Simulation summary

| crystal | symmetry | system | functional | remark | change of the net moment by a vacancy [μB] |
|---|---|---|---|---|---|
| IrMgNd₄ | F4̄3m | neutral Nd vacancy | PBEsol | 4f moments left out | 0.00 |
| AlGaN₂ | P3m1 | neutral Al vacancy | r²SCAN | - | 3 |
| AlGaCu₂Se₂S₂ | C2 | neutral Cu vacancy | r²SCAN | - | 0.00 |
| MoBiO₄ | Cmcm | neutral Bi vacancy | r²SCAN | - | 0.00 |